With r²SCAN, we obtain for intermetallic Sc5WRu6 [Cmmm] a mean Bader effective charge QB of Sc of 1.50 e, a mean Bader effective charge QB of W of 0.60 e and a mean Bader effective charge QB of Ru of -1.35 e.

With r²SCAN, we obtain for Li2Te2O5 (lithium ditellurite) [Pccn] a mean Bader effective charge QB of Li of 0.90 e, a mean Bader effective charge QB of Te of 2.36 e and a mean Bader effective charge QB of O of -1.30 e.

Calculations on Nb2Co3Zn [P63/mmc] with r²SCAN yield a mean Bader effective charge QB of Nb of 0.82 e, a mean Bader effective charge QB of Co of -0.44 e and a mean Bader effective charge QB of Zn of -0.34 e.

Calculations on Ba2SrSi6O12N2 [P-3] with r²SCAN yield a mean Bader effective charge QB of Ba of 1.67 e, a mean Bader effective charge QB of Sr of 1.70 e, a mean Bader effective charge QB of Si of 3.29 e, a mean Bader effective charge QB of O of -1.66 e and a mean Bader effective charge QB of N of -2.42 e.

With r²SCAN, we obtain for intermetallic ScMg2Au6 [C2/c] a mean Bader effective charge QB of Sc of 1.70 e, a mean Bader effective charge QB of Mg of 1.63 e and a mean Bader effective charge QB of Au of -0.83 e.

With r²SCAN, we obtain for intermetallic La3Pd2Cu [P4/mmm] a mean Bader effective charge QB of La of 1.33 e, a mean Bader effective charge QB of Pd of -1.41 e and a mean Bader effective charge QB of Cu of -1.18 e.

Calculations on RbTlGa2I4 [P2/m] with r²SCAN+rVV10 yield a mean Bader effective charge QB of Rb of 0.80 e, a mean Bader effective charge QB of Tl of 0.58 e, a mean Bader effective charge QB of Ga of 0.57 e and a mean Bader effective charge QB of I of -0.63 e.

With r²SCAN, we obtain for calcium ruthenium rhodium silicide (Ca2Ru3RhSi4) [P-4m2] a mean Bader effective charge QB of Ca of 1.43 e, a mean Bader effective charge QB of Ru of -1.04 e, a mean Bader effective charge QB of Rh of -1.09 e and a mean Bader effective charge QB of Si of 0.34 e.